Computed values

Formula	Case	Theory	Remark	Core-level Si 2p binding-energy shift (relative to the mean line inside the Si without the defect) [eV]	Initial-state part of the Si 2p shift (relative to the mean line inside the Si without the defect) [eV]	Final-state (screening) part of the Si 2p shift (relative to the mean line inside the Si without the defect) [eV]
SiO2 on Si(001) (model 3)	Si atom (bonded to 1 H at 1.48 Å, 1 O at 1.75 Å and 2 Si at 2.29 to 2.33 Å; bonded to the added H; 1.8 Å into the Si from the interface) at a regular Si-Si bond with added H (charge +1; 1.1 Å into the Si from the interface) in a stack	PBEsol ΔSCF on HSE06 geometries	atoms' shifts narrowly missed their lab check; one small model of the interface; the named bond stays whole, and another breaks; the frozen core made Si's shifts 12% too large in test molecules	1.14	0.73	0.41